DFT results

DFT-PBE gives a neutral Cu vacancy in CaCuO2 [P4/mmm] (32-atom cell) a near-Fermi-level density of states (DOS, window half-width ≈ 0.4 eV) of 0.209 states/eV per atom.
SevenNet-l3i5 (machine-learned potential) predicts that FeGe2TaO6 [Fm-3m] has a highest Γ-point phonon frequency of the simulation cell of 888.8 1/cm.